According to r2SCAN+rVV10, the band of the Hf-O stretch of O bonded to Hf and Si (mixed with the motion of the slab's own bonds; Si-O stretch of O bonded to Hf and Si; one mode per cell) at the reacting site after the step O-H* + HfCl4 → O-HfCl3* + HCl on dimerized Si(100)-(2×1) slab with one Si–OH and one Si–H bond per dimer (all Si–OH on the same side of the row) (in-plane cell area of 1.2 nm²) (remark: not checked against measurements; this method's intensities are noisy on Si and Ge, and weak ones by twofold or more; the product may have lower forms; less sure, as it couples to atoms that were held) has a per-cell infrared absorption intensity for light polarized normal to the surface of 2.7 km/mol.
At the r2SCAN+rVV10 level, the band of the O-C stretch of CH3 bonded to O (the lower in wavenumber of 2 such; 2 modes per cell) at the reacting site after the step O-H* + Hf(OMe)4 → O-Hf(OMe)3* + MeOH on hydroxylated (-111) face of monoclinic-phase HfO<sub>2</sub> with singly coordinated OH at 2.3 nm⁻² and bridging OH at 2.3 nm⁻² (in-plane cell area of 1.3 nm²) (remark: not checked against measurements; the product may have lower forms) shows a per-cell infrared absorption intensity for light polarized normal to the surface of 25 km/mol.
According to GGA-PBEsol, the band of the Si-O stretch of OH bonded to Hf and Si (mixed with the bend of OH bonded to Si; one mode per cell) at the reacting site after the step O-H* + HfCl4 → O-HfCl3* + HCl on amorphous SiO<sub>2</sub> slab bearing 4.1 OH per square nanometer of surface (in-plane cell area of 1.5 nm²) (remark: not checked against measurements; one small patch, and a learned potential made the glass; the product may have lower forms; rough, from few k-points) has an infrared band strength per cell, summed over the two in-plane axes of 160 km/mol.
At the GGA-PBEsol level, the band of the rock of CH3 bonded to N (mixed with the antisymmetric deformation of CH3 bonded to N; the highest in wavenumber of 4 such; one mode per cell) at the reacting site after the step N-H* + SiMe2(NMe2)2 → N-SiMe2(NMe2)* + HNMe2 on β-Si<sub>3</sub>N<sub>4</sub>(0001) with 6.0 NH<sub>2</sub>/nm² and 6.0 NH/nm² (in-plane cell area of 1.5 nm²) (remark: not checked against measurements; the product may have lower forms; rough, from few k-points) shows an infrared band strength per cell, summed over the two in-plane axes of 50 km/mol.
According to r2SCAN+rVV10, the band of the bend of OH bonded to two Al (the highest in wavenumber of 3 such; one mode per cell) at the reacting site after the step O-H* + SiMe3(NMe2) → O-SiMe3* + HNMe2 on hydroxylated α-Al2O3(0001), with 15.3 bridging OH per nm² (1.4 nm² cell) (remark: not checked against measurements; the product may have lower forms) has a per-cell infrared absorption intensity for light polarized normal to the surface of 0.8 km/mol.
At the GGA-PBEsol level, the band of the rock of AsH2 bonded to Ge (one mode per cell) at the reacting site after the step AsH3(g) + H* → AsH2* + H2(g) (at a surface Ge atom) on (111) surface of germanium covered by hydrogen atoms (in-plane cell area of 1.2 nm²) (remark: not checked against measurements; the product may have lower forms) shows a per-cell infrared absorption intensity for light polarized normal to the surface of 0.0 km/mol.
According to r2SCAN+rVV10, the band of the scissor of SH2 bonded to Zn (4 modes per cell) on zinc-blende ZnS(110), with one H2S for each top Zn, a third of them split into SH and H (1.2 nm² cell) (remark: not checked against measurements) has a per-cell infrared absorption intensity for light polarized normal to the surface of 3.8 km/mol.
At the GGA-PBEsol level, the band of the Al-O stretch of OH bonded to Al (mixed with the motion of the slab's own bonds; 8 modes per cell) on AlN(0001) surface with 75% of the surface Al sites terminated by OH and 25% by H<sub>2</sub>O (in-plane cell area of 1.0 nm²) (remark: not checked against measurements; the slab has an unscreened polarization field) shows a per-cell infrared absorption intensity for light polarized normal to the surface of 7.7 km/mol.